DFT results

Crystal; Case; Method; q_IAO(Ga) [e]; ⟨q_IAO⟩ of the F ligands [e]; IAO fragment charge of the hydroxido ligand [e]; IAO charge on the water ligand [e]; max q_IAO(H) [e]
aqueous [GaF3(OH)(H2O)]⁻; trigonal bipyramidal, singlet; ωB97M-V/SMD//B3LYP-D4 with no outer waters; 1.43; -0.67; -0.57; 0.14; 0.427